hexagonal BaIr (P63/mmc), (11-20) facet, film thickness 7.9 Å by r2SCAN+SOC (remark: doubtful: it includes the strain energy of another functional's geometry) -> surface energy 0.86 J/m²
monoclinic CsKZnSn (P21/m) by HISS+SOC -> computed widest gap near the Fermi level 0.591 eV, computed gap between filled and empty levels 0.591 eV
β-Y2Si2O7 (C2/m), Nb substituting for Si, 1 in 6 by PBEsol (remark: doubtful: two programs disagree under PBEsol) -> largest spin moment on one atom 0.405 μB
monoclinic Si2CGe (C2), (100) facet, film thickness 12.0 Å by r2SCAN -> ionization energy 5.10 eV
trigonal Ga9TeSe5S3 (P31m), two solute atoms near each other by r2SCAN+D3(BJ) -> interaction energy of the pair (negative for attraction) 0.091 eV
orthorhombic Y2Ir3PdGa4 (C222) by HSE06 -> density of states within about 0.4 eV of the Fermi level 0.431 states/eV per atom
trigonal TiNbCAs (P-3m1), (11-20) facet, film thickness 8.1 Å by MS0 (remark: doubtful: it includes the strain energy of another functional's geometry) -> surface energy 2.34 J/m²
rhombohedral BaMgPdAl (R3m), (11-20) facet, film thickness 11.2 Å by HSE06 -> work function 2.99 eV
cherepanovite (RhAs), (100) facet, film thickness 8.4 Å by LDA (remark: doubtful: it includes the strain energy of another functional's geometry) -> surface energy 1.96 J/m²
orthorhombic Al5P4Sb (Imm2) by MACE-MPA-0 (machine-learned potential) -> bulk modulus 86 GPa
monoclinic Mg2Ag4Ga2OF13 (Pm), distant dopant pair by r2SCAN+rVV10 (remark: doubtful: the reference from which the result counts may be unsound) -> interaction energy of the pair (negative for attraction) 0.911 eV
tetragonal Co8Al (I4/mmm) by PET-OMat-S (machine-learned potential) -> bulk modulus 165 GPa
tetragonal AuCu2SiS4 (I-42m), neutral gold vacancy, 32 atoms per supercell, pure elements as reference by r2SCAN+SOC (remark: doubtful: it includes the strain energy of another functional's geometry) -> formation energy 0.18 eV
HfPtSi (P21/m), (010) surface, 7.8 Å film by r2SCAN -> surface energy 2.39 J/m²
hexagonal Na2TaVSe4 (P-6m2) by PBEsol -> shear modulus (Hill average) 43.69 GPa, Young's modulus (Hill average) 107.9 GPa, elastic constant C11 140.3 GPa, elastic constant C12 38.92 GPa, elastic constant C13 34.51 GPa
monoclinic HfNb2Sn (P21/m), (010) facet, film thickness 3.6 Å by r2SCAN+D3(BJ)+SOC -> density of states within about 0.2 eV of the Fermi level 0.977 states/eV per atom
monoclinic ZrTiTe4 (P2/m), bismuth incorporated on the zirconium sublattice, 1 out of 4 by r2SCAN+rVV10 -> lattice constant a 6.604 Å, lattice constant b 3.946 Å, lattice constant c 6.868 Å, mean distance from the doped site to its 6 nearest neighbours 3.059 Å, change in volume per atom 2.571 %
trigonal HfTi2Se6 (P-31m) by LDA -> density of states within about 0.2 eV of the Fermi level 0.288 states/eV per atom
Fe4PtNi3 (Pmma), neutral Ni vacancy (site 2 of 3), 32-atom cell by PBEsol -> mean outward shift of the defect site's first shell of neighbours -0.010 Å, largest shift of a host atom 0.044 Å
Co2Si (Pnma), Al substituting for Co (site 2 of 2), 1 in 16 by PBEsol+DMFT -> largest lasting moment of a d shell in the paramagnet 0.273 μB, largest instantaneous moment of a d shell 1.400 μB
tetragonal HfSiO4 (I41/amd), sodium incorporated on the hafnium sublattice, 1 out of 6 by PBEsol (remark: doubtful: the moment doesn't fit the electron count, so bands are partly filled on this k-mesh) -> net spin moment of the cell 2.778 μB, largest spin moment on one atom 0.401 μB
monoclinic Cd2Zn3SeSTe3 (Cm) by r2SCAN -> hole mass (harmonic mean over directions) 0.292 m_e, energy of mixing from Cd2Zn3S2Te3 and Cd2Zn3Se2Te3 in the R3m structure -0.231 meV/atom
rhombohedral BiI3 (R-3) by WC -> computed band gap 2.36 eV; vs experiment: optical gap 1.81 eV (298 K, absorption edge, 200 um thick, optical transmission)
SnGeS3 (P21/c), sheet, 2 layers by LDA -> ionization energy 5.59 eV